DFT results

gas-phase dissociative ionization e⁻ + Zr(OMe)3(SMe) → Zr(OMe)2(SMe) + OCH3⁺ (rearranged) + 2 e⁻ by ωB97M-V//ωB97X-D3(BJ) (remark: not checked against measurements) -> thermochemical threshold energy at 0 K 12.06 eV
dissociative attachment of a free electron to CHFClBr (gas phase, products CHFBr⁻ and Cl) by ωB97M-V//ωB97X-D3(BJ) (remark: not checked against measurements) -> thermochemical threshold energy at 0 K 2.09 eV
the gas-phase dissociative electron attachment e⁻ + SnCl2(NMe2) → SnCl(NMe2) + Cl⁻ by ωB97M-V//ωB97X-D3(BJ) (remark: not checked against measurements) -> thermochemical threshold energy at 0 K -1.37 eV
gas-phase dissociative ionization e⁻ + BCl2(OEt) → BCl2⁺ + OEt + 2 e⁻ by r²SCAN-D4//ωB97X-D3(BJ) (remark: not checked against measurements; a structure keeps a stray imaginary mode) -> thermochemical threshold energy at 0 K 12.91 eV
O⁻ formation from gaseous CH2CHO by electron-induced ion-pair dissociation, leaving C2H3⁺, parent molecule: vinoxy radical by PBE0-D3(BJ)//ωB97X-D3(BJ) (remark: not checked against measurements) -> thermochemical threshold energy at 0 K 12.84 eV
the gas-phase dissociative ionization e⁻ + MoSF → MoF + S⁺ + 2 e⁻ by CCSD(T)//ωB97X-D3(BJ) (remark: not checked against measurements; a large triples correction) -> thermochemical threshold energy at 0 K 14.92 eV
dissociative attachment of a free electron to RuCl2Br2 (gas phase, products RuClBr2⁻ and Cl) by PBE0-D3(BJ)//ωB97X-D3(BJ) (remark: not checked against measurements) -> thermochemical threshold energy at 0 K -1.14 eV
gas-phase dissociative electron attachment e⁻ + MoO(OMe)2 → Mo(OMe)2 + O⁻ by r²SCAN-D4//ωB97X-D3(BJ) (remark: not checked against measurements; a ground state's spin is unsure) -> thermochemical threshold energy at 0 K 5.65 eV
loss of Cl⁻ from ZnCl2(AsH3) on gas-phase electron attachment to leave neutral ZnCl(AsH3) by B2GP-PLYP-D3(BJ)//ωB97X-D3(BJ) (remark: not checked against measurements) -> thermochemical threshold energy at 0 K 0.95 eV
dissociative ionization of gaseous SbOCl into SbCl + O⁺ + 2 e⁻ by electron impact by ωB97M-V//ωB97X-D3(BJ) (remark: not checked against measurements) -> thermochemical threshold energy at 0 K 18.13 eV
gas-phase dissociative electron attachment e⁻ + CuCp(PMe3) → Cu(PMe3)⁻ (as loosely held pieces) + Cp by r²SCAN-D4//ωB97X-D3(BJ) (remark: not checked against measurements) -> thermochemical threshold energy at 0 K 3.30 eV
the gas-phase dissociative ionization e⁻ + MoCp(OMe)2 → Mo(OMe)2 + Cp⁺ + 2 e⁻ by r²SCAN-D4//ωB97X-D3(BJ) (remark: not checked against measurements; a ground state's spin is unsure) -> thermochemical threshold energy at 0 K 12.01 eV
loss of H⁻ from MoH6 on gas-phase electron attachment to leave neutral MoH5 by B2GP-PLYP-D3(BJ)//ωB97X-D3(BJ) (remark: not checked against measurements) -> thermochemical threshold energy at 0 K 2.04 eV
the gas-phase dissociative ionization e⁻ + Cu(allyl) → Cu + allyl⁺ + 2 e⁻ by PBE0-D3(BJ)//ωB97X-D3(BJ) (remark: not checked against measurements) -> thermochemical threshold energy at 0 K 9.85 eV
gas-phase ion-pair formation e⁻ + Ni(PMe3) → Ni⁻ + PMe3⁺ + e⁻ by B2GP-PLYP-D3(BJ)//ωB97X-D3(BJ) (remark: not checked against measurements; the double hybrid and the other functionals disagree; a ground state's spin is unsure) -> thermochemical threshold energy at 0 K 9.03 eV
the gas-phase dissociative electron attachment e⁻ + OsS3 → OsS2⁻ + S by ωB97M-V//ωB97X-D3(BJ) (remark: not checked against measurements; includes a large, rough spin-orbit shift) -> thermochemical threshold energy at 0 K 1.64 eV
the gas-phase dissociative electron attachment e⁻ + TiCpBr3 → TiCpBr2 + Br⁻ by ωB97M-V//ωB97X-D3(BJ) (remark: not checked against measurements) -> thermochemical threshold energy at 0 K -0.60 eV
the gas-phase dissociative electron attachment e⁻ + AlMe(OMe) → AlMe + OCH3⁻ by ωB97M-V//ωB97X-D3(BJ) (remark: not checked against measurements) -> thermochemical threshold energy at 0 K 1.73 eV
loss of Br⁻ from FeBr2(CO)4 on gas-phase electron attachment to leave neutral FeBr(CO)4 by PBE0-D3(BJ)//ωB97X-D3(BJ) (remark: not checked against measurements) -> thermochemical threshold energy at 0 K -1.27 eV
the gas-phase dissociative ionization e⁻ + SiH3(Me-amd) → SiH3⁺ + Me-amd + 2 e⁻, Me-amd: N,N'-dimethylacetamidinato by PBE0-D3(BJ)//ωB97X-D3(BJ) (remark: not checked against measurements) -> thermochemical threshold energy at 0 K 11.94 eV
gas-phase dissociative electron attachment e⁻ + Ga(Me-amd) → Ga⁻ + Me-amd, Me-amd: N,N'-dimethylacetamidinato by PBE0-D3(BJ)//ωB97X-D3(BJ) (remark: not checked against measurements; an atom's spin-orbit lowering may be too small) -> thermochemical threshold energy at 0 K 3.23 eV
loss of I⁻ from GaFI2 on gas-phase electron attachment to leave neutral GaFI by PBE0-D3(BJ)//ωB97X-D3(BJ) (remark: not checked against measurements) -> thermochemical threshold energy at 0 K -0.15 eV
the gas-phase dissociative ionization e⁻ + GeMe3(CH2Ph) → GeMe2(CH2Ph) + CH3⁺ + 2 e⁻ by r²SCAN-D4//ωB97X-D3(BJ) (remark: not checked against measurements) -> thermochemical threshold energy at 0 K 13.28 eV
the gas-phase dissociative electron attachment e⁻ + NbO2(OH) → NbO2 + OH⁻ by CCSD(T)//ωB97X-D3(BJ) (remark: not checked against measurements; some of this molecule's thresholds have a large triples correction) -> thermochemical threshold energy at 0 K 3.13 eV